Simulation summary

Calculations on the aqueous C2H3O2⁻ ion (singlet; ligand, in any protonation state: acetate) with ωB97M-V/SMD//B3LYP-D4 with no outer waters yield an ε_HOMO of -9.431 eV, a lowest unoccupied MO energy (orbital may be spatially diffuse) of 1.207 eV, an implicit solvation energy of -301.2 kJ mol⁻¹ and a dipole moment relative to the centre of mass of 5.56 D. Calculations on [Cu(HS)(H2O)4]⁺(aq) (square pyramidal, doublet; ligand, in any protonation state: sulfide) with ωB97M-V/SMD//B3LYP-D4 with no outer waters yield an ε_HOMO of -8.831 eV, a lowest unoccupied MO energy (orbital may be spatially diffuse) of -1.154 eV, an implicit solvation energy of -346.7 kJ mol⁻¹ and a dipole moment relative to the centre of mass of 11.88 D.